Calculated properties

crystal; space group; method; remark; net magnetic moment [μB per atom]
Co8OsO4(SO4)7; Pm, No. 6; HSE06 hybrid DFT; the magnetic order is undecided; 0.21
Ca3Eu2C3P2; Pnma, No. 62; r2SCAN meta-GGA; -; 1.40
AlCr3O6; R3, No. 146; r2SCAN meta-GGA; -; 0.30
Sr8CuIn14SbSe16S16; Pm, No. 6; HSEsol; -; 0.00
Mg2Be17; R-3m, No. 166; r2SCAN meta-GGA; -; 0.00
Hf2MnPb2; I4/mmm, No. 139; r2SCAN meta-GGA; -; 0.46
BeB12H10; C2/c, No. 15; r2SCAN meta-GGA; -; 0.00
KZrNTe; P4/nmm, No. 129; r2SCAN meta-GGA; -; 0.00
SrLaCoCuGe2N2; Pmm2, No. 25; DFT (PBEsol); -; 0.00
CsNbN2; I-42d; HSE06 hybrid DFT; -; 0.00
CsLiO; Pnma, No. 62; optB86b-vdW; -; 0.00
Ni3Zn3Pb; Cmcm, No. 63; r2SCAN meta-GGA; -; 0.00
ScIn2Se4; R-3m, No. 166; rev-vdW-DF2; -; 0.00
SrMn4(PO4)6; R-3; HSE06 hybrid DFT; -; 0.00
PdCu6; R-3m, No. 166; r2SCAN meta-GGA; -; 0.00
NaLi17O9; Imm2, No. 44; r2SCAN meta-GGA; -; 0.00